First-principles data

Crystal & Symmetry & Functional & ⟨d$_{NN}$⟩ for Ge [Å] \\
\hline
monoclinic MgGeO$_{3}$ & C2/m, monoclinic & PBE & 1.754 \\